{"formula": "PdMnGe(10-10) slab", "sg": "P-62m, #189", "case": "t_film = 4.0 Å", "xc": "DFT (PBE)", "density of electronic states g(E) within roughly 0.2 eV on either side of the Fermi level [states/eV per atom]": 0.586, "spin polarization near the Fermi level [%]": -36.29, "highest spin magnetic moment among all atomic sites [μ_B]": 3.698}
{"formula": "platinum dialuminide (PtAl₂)", "sg": "I4/mcm, #140", "case": "(100) surface, t_film = 6.1 Å", "xc": "DFT (PBEsol)", "remark": "doubtful", "density of electronic states g(E) within roughly 0.2 eV on either side of the Fermi level [states/eV per atom]": 0.483}
{"formula": "B27 titanium monosilicide(001) slab", "case": "t_film = 9.9 Å", "xc": "DFT (PBE)", "density of electronic states g(E) within roughly 0.2 eV on either side of the Fermi level [states/eV per atom]": 0.834}
{"formula": "Cu₂La(10-11) slab", "sg": "P6/mmm, #191", "case": "t_film = 10.5 Å", "xc": "PBE+D3(BJ)", "density of electronic states g(E) within roughly 0.2 eV on either side of the Fermi level [states/eV per atom]": 0.784}
{"formula": "TiZr₂N₃(10-10) slab", "sg": "P-3m1, #164", "case": "t_film = 5.5 Å", "xc": "DFT (PBEsol)", "density of electronic states g(E) within roughly 0.2 eV on either side of the Fermi level [states/eV per atom]": 0.597}
{"formula": "IrRuSi₂(110) slab", "sg": "P4/mmm, #123", "case": "t_film = 19.0 Å", "xc": "DFT (PBEsol)", "density of electronic states g(E) within roughly 0.2 eV on either side of the Fermi level [states/eV per atom]": 0.435}
{"formula": "CaF2-type cobalt disilicide(111) slab", "case": "t_film = 9.2 Å", "xc": "DFT (PBEsol)", "density of electronic states g(E) within roughly 0.2 eV on either side of the Fermi level [states/eV per atom]": 0.666}
{"formula": "B2 ScRu", "sg": "Pm-3m", "case": "(110) surface, 13.4 Å film", "xc": "r2SCAN meta-GGA", "density of electronic states g(E) within roughly 0.2 eV on either side of the Fermi level [states/eV per atom]": 0.750}
{"formula": "AuNa₂", "sg": "I4/mcm, #140", "xc": "DFT (PBEsol)", "density of electronic states g(E) within roughly 0.2 eV on either side of the Fermi level [states/eV per atom]": 0.289}
{"formula": "NiCoAl", "sg": "F-43m", "case": "(110) surface, 5.8 Å film", "xc": "DFT (PBE)", "density of electronic states g(E) within roughly 0.2 eV on either side of the Fermi level [states/eV per atom]": 1.287, "spin polarization near the Fermi level [%]": -65.08, "highest spin magnetic moment among all atomic sites [μ_B]": 1.329}
{"formula": "Ni₂CoSi₆", "sg": "P-3m1, #164", "xc": "r2SCAN meta-GGA", "density of electronic states g(E) within roughly 0.2 eV on either side of the Fermi level [states/eV per atom]": 0.160}
{"formula": "manganese monophosphide (MnP)", "sg": "Pnma, #62", "case": "(100) surface, t_film = 10.3 Å", "xc": "RPBE", "density of electronic states g(E) within roughly 0.2 eV on either side of the Fermi level [states/eV per atom]": 0.702, "spin polarization near the Fermi level [%]": -16.20, "highest spin magnetic moment among all atomic sites [μ_B]": 2.229}
{"formula": "PbAg(110) slab", "sg": "Pm-3m, #221", "case": "t_film = 7.8 Å", "xc": "DFT (PBE)", "density of electronic states g(E) within roughly 0.2 eV on either side of the Fermi level [states/eV per atom]": 0.505}
{"formula": "Rh₂ThSi₂(100) slab", "sg": "I4/mmm, #139", "case": "t_film = 6.1 Å", "xc": "DFT (PBEsol)", "density of electronic states g(E) within roughly 0.2 eV on either side of the Fermi level [states/eV per atom]": 0.826}
{"formula": "gold (Au)", "case": "(001)-oriented film, slab thickness of about 12 Å", "xc": "PBE+SOC", "density of electronic states g(E) within roughly 0.2 eV on either side of the Fermi level [states/eV per atom]": 0.310}
{"formula": "Ag", "case": "(0001) film, about 7 Å thick, with Pd for the outermost Ag", "xc": "DFT (PBE)", "density of electronic states g(E) within roughly 0.2 eV on either side of the Fermi level [states/eV per atom]": 0.881}
{"formula": "Ru₂NbTi(110) slab", "sg": "P4/mmm, #123", "case": "t_film = 4.3 Å", "xc": "DFT (PBEsol)", "density of electronic states g(E) within roughly 0.2 eV on either side of the Fermi level [states/eV per atom]": 0.843}
{"formula": "ordered W₀.₅Mo₀.₅", "sg": "Pmm2, #25", "xc": "r2SCAN meta-GGA", "density of electronic states g(E) within roughly 0.2 eV on either side of the Fermi level [states/eV per atom]": 0.488}
{"formula": "SnTiS₂Se₂", "sg": "C2/m, #12", "case": "two-dimensional crystal, 2L", "xc": "PBE+D3(BJ)", "density of electronic states g(E) within roughly 0.2 eV on either side of the Fermi level [states/eV per atom]": 0.234}
{"formula": "rhombohedral elemental antimony(11-20) slab", "sg": "R-3m, #166", "case": "t_film = 8.8 Å", "xc": "PBE+D4", "remark": "doubtful", "density of electronic states g(E) within roughly 0.2 eV on either side of the Fermi level [states/eV per atom]": 0.208}
{"formula": "iron monoboride (FeB)", "case": "(001)-oriented film, ca. 8 Å thick, outermost iron exchanged for nickel", "xc": "r2SCAN meta-GGA", "density of electronic states g(E) within roughly 0.2 eV on either side of the Fermi level [states/eV per atom]": 0.390, "spin polarization near the Fermi level [%]": -41.10, "highest spin magnetic moment among all atomic sites [μ_B]": 2.152}
{"formula": "Heusler VMn2Al", "sg": "Fm-3m", "xc": "DFT-LDA", "remark": "doubtful", "density of electronic states g(E) within roughly 0.2 eV on either side of the Fermi level [states/eV per atom]": 0.801, "average vF [10⁵ m/s]": 2.252, "spin polarization near the Fermi level [%]": -71.33, "highest spin magnetic moment among all atomic sites [μ_B]": 1.171, "experiment": "ordered moment = 1.5 μB (L21, for Mn, 298 K, neutron powder diffraction)"}
{"formula": "CrW₂NbP₂(110) slab", "sg": "P4mm, #99", "case": "t_film = 6.8 Å", "xc": "r2SCAN meta-GGA", "remark": "doubtful", "density of electronic states g(E) within roughly 0.2 eV on either side of the Fermi level [states/eV per atom]": 0.528}
{"formula": "Al₄PtCoRu₂", "sg": "P4/mmm, #123", "xc": "BLYP", "density of electronic states g(E) within roughly 0.2 eV on either side of the Fermi level [states/eV per atom]": 0.390}